First-principles data

We ran r2SCAN meta-GGA on rhenium at the Σ9 (114)[1$\bar{1}$0] symmetric tilt grain boundary in bcc molybdenum (X_Mo substitutional at the GB, distance to GB plane 1.5 Å, one X atom per 0.84 nm²) (remark: this method missed its lab check) and found that its energy change on moving the solute from a substitutional site in bulk Mo to the segregation site is -0.26 eV.